formula  space group  functional  result
Na2HfCl6  R-3  HSE06+D3  calculated Eg (direct) 5.54 eV; calculated energy gap including spin-orbit interaction 5.42 eV; mass density 3.26 g/cm³; energy above the convex hull of competing phases 9 meV per atom
W3SeS5  C2/m  HSE06+D3  calculated Eg (direct) 1.73 eV; calculated energy gap including spin-orbit interaction 1.16 eV; mass density 8.51 g/cm³; energy above the convex hull of competing phases 1 meV per atom
monoclinic Be2Ge2AsP3  No. 5  HSE06 hybrid DFT  calculated Eg (direct) 1.81 eV
orthorhombic Zr2GeSeS4  No. 62  HSE06 hybrid DFT  calculated Eg (direct) 1.02 eV; calculated energy gap including spin-orbit interaction 0.89 eV
HgCdOSe  Pca21  HSE06 hybrid DFT  calculated Eg (direct) 0.34 eV; calculated energy gap including spin-orbit interaction 0.16 eV
CaHgSe2  Pnnm  HSE06 hybrid DFT  calculated Eg (direct) 2.85 eV; calculated energy gap including spin-orbit interaction 2.71 eV
Ag2BeSiO4  Pc  HSE06 hybrid DFT  calculated Eg (direct) 2.82 eV
BeCdZn2P8  C2  HSE06 hybrid DFT  calculated Eg (direct) 2.15 eV; calculated energy gap including spin-orbit interaction 1.87 eV
tetragonal Ba2SrCaCl8  No. 139  HSE06 hybrid DFT  calculated Eg (direct) 6.26 eV
trigonal B3Se2S  No. 164  HSE06 hybrid DFT  calculated Eg (direct) 3.46 eV
BiO(NO3)  Aem2  HSE06 hybrid DFT  calculated Eg (direct) 4.41 eV
monoclinic LuBi3O6  No. 8  r2SCAN+U  calculated Eg (direct) 2.19 eV